Q: What does r²SCAN+rVV10 give for Fe2Te [P-3m1]?
A: The magnetic moment per atom is 1.92 μ_B/atom.

Q: What does DFT (r2SCAN) give for Ag₆F₁₂Mn [No. 148]?
A: The magnetic moment per atom is 0.05 μ_B/atom.

Task: estimate the DFT (r2SCAN) result for FeHfP [No. 62].
Answer: magnetic moment per atom 0.00 μ_B/atom

Q: What does DFT (r2SCAN) give for Gd₃NbO₇ [No. 63]?
A: The magnetic moment per atom is 0.00 μ_B/atom.

Q: What does r²SCAN+U give for La₃O₆V [No. 36]?
A: The magnetic moment per atom is 0.20 μ_B/atom.

Task: estimate the r²SCAN+rVV10 result for AmSe2I2 [P-1].
Answer: magnetic moment per atom 0.00 μ_B/atom

Q: What does r²SCAN+rVV10 give for MnS₄Ta [No. 12]?
A: The magnetic moment per atom is 0.64 μ_B/atom.

Task: estimate the r²SCAN+rVV10 result for BaBiFMn [No. 129].
Answer: magnetic moment per atom 0.00 μ_B/atom